First-principles data

DD-PBE0 on HSE06 geometries gives Ga on Si's site next to Ga on Si's site in 4H-SiC (P63mc) (4H polytype, charge -1, spin 1/2, on the hexagonal site of Si and the hexagonal site of Si, about Cs symmetry) a spin population summed over all C atoms of 0.90 electrons, a spin population summed over all Ga atoms of 0.06 electrons and a spin population summed over all Si atoms of 0.04 electrons.
DD-r2SCAN gives N_{O}-Hf_{Al} in theta-Al2O3 (most stable configuration of each charge state) (remark: not checked against measurements) a relaxation volume of the defect with charge -2, electron chemical potential at the VBM of 16.2 Å³, a charge-state -2 relaxation volume, Fermi level pinned to the conduction band edge of 1.7 Å³, a biaxial strain coefficient of the formation energy ((001) plane, tensile strain positive) in charge state -2, Fermi energy at the valence-band maximum of -374 meV/% and a strain derivative of the defect formation energy under uniaxial tension along [100], charge state -2, Fermi level at the VBM of -137 meV/%.
harmonic transition-state theory on RPBE//rev-vdW-DF2 predicts that the surface reaction HCHO_ads → CH2_ads + O_ads on Rh(111) with 6.0 × 10¹⁴ cm⁻² of preadsorbed Cl (in-plane cell area 1.01 nm²) has a lg(k_fwd/s⁻¹) at 200 °C of -3.4, a lg(k_fwd/s⁻¹) at 300 °C of -0.8, a lg(k_fwd/s⁻¹) at 400 °C of 1.1, a lg(k_rev/s⁻¹) at 300 °C, site-normalised, unit coverages of 3.3 and a decadic logarithm of the reactive sticking coefficient at 300 °C in the absence of blocking by the layer of -17.7.
r2SCAN+rVV10 gives rs-AlN with 37.5 cation% Mg and 12.5 cation% Mo (fully relaxed Al24Mg18Mo6N48 supercell, one special quasi-random structure) (remark: this method missed its lab check; an electronic state is unsure; a structure has almost no gap, so the k-mesh may be too coarse) a ΔE vs. wurtzite (B4) of -7.0 meV per formula unit.